Simulation summary

1. monoclinic HfO2(-111) hydroxylated to 2.3 bridged and 2.3 terminal OH groups/nm², Si atom (bonded to 4 O, and to 2 O of the surface) of intact adsorbed Si(OEt)4, coverage 0.76 per nm²: r2SCAN ΔSCF on r2SCAN+rVV10 geometries (remark: not checked against measurements) core-level Si 2p3/2 binding-energy shift (relative to Si bonded to 4 O in gaseous Si(OEt)4) -0.06 eV, initial-state part of the Si 2p3/2 shift (relative to Si bonded to 4 O in gaseous Si(OEt)4) 1.40 eV, final-state (screening) part of the Si 2p3/2 shift (relative to Si bonded to 4 O in gaseous Si(OEt)4) -1.46 eV
2. loss of one H atom from adsorbed Ru(C2H5)Cl3 to the surface, forming Ru(C2H4)Cl3* and H*, on Al-terminated RuAl(100): optB88-vdW//rev-vdW-DF2 (remark: the same calculation in rev-vdW-DF2 missed its lab check) ETS − EIS, with the adsorbed reactant as initial state 1.53 eV
3. AlPt3 (space group Pm-3m), r2SCAN structure: HSE06 + Boltzmann transport with a constant relaxation time (remark: the same calculation in r2SCAN missed its lab check on Hall coefficients for a constant mean free path; the lattice has imaginary phonons at 295 K in one or more functionals) ordinary RH at 295 K (low-field limit, negative if electron-like) 1.85 ×10⁻¹⁰ m³/C
4. MoPt2 (space group Immm), r2SCAN structure, axes a < b < c: HSE06 (remark: the lattice has imaginary phonons at 295 K in one or more functionals) vF (Fermi-surface average) 7.35 ×10⁵ m/s
5. alpha-quartz SiO2 (space group P3221), S_{O}-Vac_{O}, net spin 1 μB at charge -1 and 0 μB at charge -2, in a metastable form at charge -2: r2SCAN (remark: the same atoms are lower as another defect; one charge would lose its carrier to a band; such barriers missed their lab check, and real ones can be far lower) ΔEb for electron capture, q = -1 (classical, from potential energy curves along the configuration coordinate) 0.77 eV
6. bixbyite (Ia-3) Y2O3 with a hydroxylated (111) face carrying bridging OH at an areal density of 3.1 nm⁻², surface Y atom (bonded to 6 O; 1.6 Å below the surface's top heavy atom; one of 13 alike): r2SCAN+rVV10 shortest Y-O bond distance 2.23 Å, d_max(Y–O) 2.80 Å
7. NiTaAs (space group Pnma), r2SCAN structure, axes b < a < c: HSE06 vF (Fermi-surface average) 6.34 ×10⁵ m/s
8. amorphous phase of In-Ga-Zn-O with 1:1:2 cation stoichiometry, Zn atom (bonded to 4 O; 2.94 Å from the defect) at an O vacancy holding one H (charge +1; as H on metal; the missing O was bonded to 1 In and 2 Zn; nearest metals Zn at 1.8 Å, In at 2.0 Å, Zn at 2.8 Å, Zn at 2.9 Å and Zn at 3.0 Å): r2SCAN (remark: not checked against measurements; a learned potential made the glass; without the cell's charged background, about 0.2 eV higher per unit of positive charge; with the core hole its sign may differ) initial-state ΔBE(Zn 1s) vs. the Zn mean in the defect-free film 0.43 eV, initial-state contribution to the Zn 1s binding energy shift, referenced to the same atom with no defect present 0.13 eV
9. 5-layer stack of BN in Ab Bc Cb Ba Ab stacking, sites lettered from the bottom, anions in capitals: r2SCAN+rVV10 (remark: not checked against measurements) M-point conduction-band minimum (CBM) measured from the upper-surface vacuum level -1.188 eV, proportion of the conduction-band-edge state localised in layer 1 from the bottom 3 %, proportion of the conduction-band-edge state localised in layer 2 from the bottom 12 %, proportion of the conduction-band-edge state localised in layer 3 from the bottom 28 %, proportion of the conduction-band-edge state localised in layer 4 from the bottom 38 %, proportion of the conduction-band-edge state localised in layer 5 from the bottom 20 %
10. TiN(111), with a full layer of NH in the places of the next N, reaction N-H* + HfCl4 → N-HfCl3* + HCl (first ligand exchange), 0.93 nm² cell: rev-vdW-DF2//r2SCAN+rVV10 (remark: r2SCAN+rVV10 missed its lab check on barriers) activation energy with respect to the adsorbed reactant 0.37 eV, ETS relative to separated reactants -0.95 eV, reverse barrier height with respect to the products in their adsorbed state 0.50 eV, energetic span δE, max(Ej − Ei) with state j after state i, desorption included 0.40 eV
11. organosilicate glass (SiCOH) with 25% of the bridging O atoms replaced by CH2 (Si32C16O48H32 supercell), one Ne atom, at one cell's lowest site, centred 2.56 Å from the nearest atom of the undisturbed glass, closest contact Ne to H 2.60 Å, at rest: r2SCAN+rVV10 (remark: the glass is a bond-switching model) harmonic wavenumber ν̃ of the highest-frequency guest mode in a rigid glass matrix 90 cm^-1, harmonic vibrational frequency of the guest's 2nd highest mode with the glass atoms frozen 50 cm^-1, 3rd highest harmonic frequency of the guest (host atoms fixed) 40 cm^-1
12. 3C-SiC (space group F-43m), interstitial Au, charge +1: PBEsol (partly with r2SCAN force constants) + T-matrix (remark: not checked against measurements; the defect's scattering is probably a little low; a weak resonance can come from the cell's size; from a small supercell, whose images affect the defect strongly) resonance frequency for phonon scattering 2.1 THz
13. near-interface oxygen vacancy in the a-Al2O3/ZnO(11-20) stack, 0.5 Å into the ZnO from interface 1, total charge 0, reaction: the O vacancy + H2 → 2 H on its cations: HSE06 + transition-state theory with a kT/h prefactor (remark: one path at one site in one model; the H2 is bound to the site; not checked against measurements) decadic logarithm of the forward rate constant in 1/s, corrected for zero-point energy, at 125 °C 5.1, decadic logarithm of the forward rate constant in 1/s, corrected for zero-point energy, at 400 °C 8.5, log10 kr (s⁻¹, ZPE-corrected, T = 125 °C) -4.4, log10 kr (s⁻¹, ZPE-corrected, T = 400 °C) 2.9
14. bixbyite In2O3 (space group Ia-3), Ga_{In}, S6-symmetric In site, charge +2: HSE06 interatomic separation r(Ga-O) for the 2 O atoms closest to Ga 1.87 Å, distance between Ga and its 3rd closest O neighbor 1.89 Å, 4th shortest Ga–O interatomic distance 2.09 Å, 5th shortest Ga–O interatomic distance 2.13 Å, 6th shortest Ga–O interatomic distance 2.46 Å
15. Si in place of one Ru atom 3.0 Å below the Ru(10-10) surface: rev-vdW-DF2 vertical position of Si above the clean surface's outermost atoms -3.05 Å, Si displacement from the ideal lattice site 0.05 Å, distance between Si and the closest Ru atom 2.64 Å, q_Bader(Si) 0.45 e, maximal displacement magnitude among host atoms 0.04 Å
16. O vacancy complexed with added hydrogen near the interface of a HfO2 film with its Si(001) substrate, 0.3 Å into the amorphous HfO2 from interface 1, the upper (001) face of Si against HfO2: HSE06 (remark: one site in one model; the defect moves or rebonds away from this site; a nearby site is lower; the passivant doesn't stay bonded at the defect; includes a wider rearrangement of the stack; not checked against measurements) binding energy (positive if bound) relative to interstitial H 6.9 Å into the amorphous HfO2 (Fermi level at the VBM of Si) 1.80 eV, binding energy (positive if bound) relative to interstitial H 6.9 Å into the amorphous HfO2 (Fermi level at mid-gap of Si) 0.67 eV
17. bare Mo(110) surface, reaction MoCl5 → MoCl4* + Cl* at a full inhibitor layer of trimethoxy(propyl)silane (bound by Si(nPr)(OMe)3 → SiC5H13O2* + CH2O* + ½ H2; 2.0 per nm²), 1.54 nm² cell: optB88-vdW//r2SCAN+rVV10 (remark: not checked against measurements; the inhibitors move aside, over an unknown barrier) reaction energy from the separated reactants to the adsorbed products -3.53 eV
18. Cu2SrSi2 (space group I4/mmm): HSE06 (remark: not checked against measurements) Fermi surface area (both spin channels included) 24.5 Å⁻², vF (Fermi-surface average) 9.88 ×10⁵ m/s, DOS at EF 0.269 states/(eV atom)
19. gaseous Ru(cod)(CO)3, name: tricarbonyl(1,5-cyclooctadiene)ruthenium: r2SCAN-D4//ωB97X-D3(BJ) (remark: not checked against measurements) IE_v 7.58 eV, IE_ad 6.78 eV, EA_ad (rearranged anion structure) 0.65 eV, vertical detachment energy (VDE) of the structurally rearranged anion 1.67 eV
20. corundum (Al2O3), Fe_{i}, charge -1, spin 1/2, about C1 symmetry, nucleus: Al with 6 O at 1.84 to 1.98 Å and 1 Fe at 2.26 Å, 2.26 Å from the atom with the most spin: r2SCAN on HSE06 geometries (remark: this charge is never the stable one; the isotropic part lacks core polarization) isotropic component of the aluminum-27 hyperfine interaction -24.5 MHz, ²⁷Al anisotropic hyperfine constant b (A∥ = a + 2b) 1.54 MHz
21. CH2CN* fragmentation step giving CH2* + CN* on a CoAl(110) slab with an Al/Co mixed termination: optB88-vdW//rev-vdW-DF2 (remark: the same calculation in rev-vdW-DF2 missed its lab check) ETS − EIS, with the adsorbed reactant as initial state 1.15 eV
22. Nb(110) with a terrace F coverage of 3.3 nm⁻², etch step *NbF2 + *F → NbF3(g) (the Nb is an adatom, and takes F from the terrace), 1.23 nm² cell: r2SCAN+rVV10 (remark: not checked against measurements) ΔEr for forming the adsorbed products, before they desorb 0.64 eV
23. orthorhombic antipolar Hf0.5Zr0.5O2 (space group No. 61, Pbca) containing lanthanum on 12.5% of its cation sites and charge-balancing oxygen vacancies on 3.12% of its O sites, stress-free, one quasi-random Hf14Zr14La4O62 cell: r2SCAN+rVV10 ECN(La) 7.0, average bond distance of La to its bonded neighbors 2.424 Å, ECN(Hf) 6.6, average bond distance of Hf to its bonded neighbors 2.130 Å, ECN(Zr) 6.5, average bond distance of Zr to its bonded neighbors 2.141 Å
24. amorphous phase of In-Ga-Zn-O with 1:1:4 cation stoichiometry, O atom (bonded to 1 Ga and 3 Zn; 3.63 Å from the defect) at an O vacancy holding two H (charge 0; as two H on metals; the missing O was bonded to 2 Ga and 1 Zn; nearest metals Zn at 1.9 Å, Ga at 1.9 Å, Ga at 2.1 Å, Ga at 3.0 Å and Ga at 3.1 Å): HSE06 on r2SCAN geometries (remark: such values missed their lab check; a learned potential made the glass; includes a lasting rearrangement of the glass) nuclear quadrupole coupling constant C_Q of ¹⁷O 3.10 MHz
25. gas-phase dissociative electron attachment e⁻ + Te(SiMe3)F → Te(SiMe3)⁻ + F: CCSD(T)//ωB97X-D3(BJ) (remark: not checked against measurements) thermochemical threshold at 0 K 1.21 eV
26. bare Si(001)-2×1 surface, reaction SbH3(g) → SbH2* + H* (dissociative adsorption) at the two atoms of one dimer (bare Ge and bare Ge), 2.36 nm² cell: r2SCAN+rVV10 TS distance between the Sb and Ge atoms that become bonded 2.66 Å, TS distance between the H and Ge atoms that become bonded 2.10 Å, TS bond length of the Sb–H bond that is cleaved 1.85 Å, lower bound on the size of the imaginary frequency along the reaction coordinate at the TS 769 cm^-1
27. TS2 (Ga(OH)2(H2O)-NH2 + HCl, Ga–N cleavage, GaN cluster model, aq.), 3 further explicit waters, etchant at 1 mol/L, its parts already together, a path on which the metal first binds the new group; at this point: Ga-N breaks: ωB97M-V/SMD//B3LYP-D4 bond order (Wiberg) of the Ga–N linkage to the departing fragment 0.10, IAO-derived charge of the gallium center 1.20 e, leaving-nitrogen IAO charge -0.84 e
28. gas-phase reaction SnHEt3 → SnEt3 + H: a collision-limit estimate on ωB97M(2)//PBE0-D3(BJ) (remark: not checked against measurements) log₁₀ of the upper-bound high-pressure-limit rate coefficient in s⁻¹ at 200 °C -18.8, log₁₀ of the upper-bound high-pressure-limit rate coefficient in s⁻¹ at 300 °C -12.7, log₁₀ of the upper-bound high-pressure-limit rate coefficient in s⁻¹ at 400 °C -8.4
29. monoclinic ZrO2 (space group P21/c), Cr on Zr's site, net spin 3 μB at charge -1 and 4 μB at charge -2: r2SCAN (remark: the host also self-traps holes; such energies were too low in their lab check) Eem for hole capture at q = -2 (vertical, if radiative) 1.93 eV
30. a shorted capacitor of polar (Pca21) ZrO2 (001) between W(110) electrodes, 8 cation planes thick, bcc W strained to fit the film, abrupt single-domain model, polarization counted from cubic fluorite, at the interface that the polarization points toward: r2SCAN+rVV10 (remark: not checked against measurements) number of contacts per unit area between film O and electrode W atoms 8.8 per nm², shortest O(film)–W(electrode) distance 2.01 Å, mean contact distance d(O_film–W_electrode) 2.08 Å, number of contacts per unit area between film Zr and electrode W atoms 28.8 per nm², shortest Zr(film)–W(electrode) distance 2.84 Å, mean contact distance d(Zr_film–W_electrode) 3.26 Å
31. the gas-phase dissociation BH2(OMe) → BH(OMe) + H: CCSD(T)//ωB97X-D3(BJ) (remark: not checked against measurements) D_0 4.44 eV
32. wurtzite AlN doped with 25% Sc on the cation sites, with the dopants aligned in continuous columns along the c axis, stress-free, Al36Sc12N48 cell, single domain: r2SCAN+rVV10 elastic tensor component C11 332 GPa, elastic tensor component C12 152 GPa, elastic tensor component C13 127 GPa, elastic tensor component C33 261 GPa, elastic tensor component C44 107 GPa